Computed values

amorphous In-Ga-Zn-O (In:Ga:Zn = 1:4:1), O atom (bonded to 1 In and 2 Ga at 1.83 to 2.27 Å), defect-free, quenched sample 1 | LAK on r²SCAN geometries (remark: such values missed their lab check; a learned potential made the glass) | ¹⁷O C_Q: 4.72 MHz
C substituting for one Si atom 2.1 Å beneath the Ru/Si-terminated (110) surface of CsCl-type RuSi, C relaxes off the site | BEEF-vdW on rescaled rev-vdW-DF2 geometries (remark: the same calculation in rev-vdW-DF2 missed its lab check on pure metals) | reaction energy for C substitution on the Si site, consuming CH₄(g) and producing 2 H₂(g) and Si(s): 4.25 eV | impurity segregation energy, E(this site) − E(same site type 4.2 Å deep): 0.10 eV
clean (0001) facet of α-phase Al₂O₃, ordered monolayer of the carboxylic acid C9H18O2 (R-COOH → RCOO* + H*, R = octyl, H* on a surface anion), 2.56 molecules per nm², 1 per cell | r²SCAN+rVV10 on rev-vdW-DF2 geometries (remark: not checked against measurements) | ΔE_rxn per molecule (vs uncoated surface + gas, negative if favourable): -2.78 eV
amorphous In-Ga-Zn-O (In:Ga:Zn = 1:1:4), Zn atom (bonded to 4 O; 3.90 Å from the defect) at an O vacancy (charge 0; the missing O was bonded to 2 In and 2 Zn; nearest metals In at 1.8 Å, In at 2.2 Å, Zn at 2.4 Å, Zn at 3.0 Å and Zn at 3.4 Å) | LAK on r²SCAN geometries (remark: such values missed their lab check; a learned potential made the glass; it may ionize in a larger cell) | ⁶⁷Zn quadrupolar coupling constant C_Q: 19.6 MHz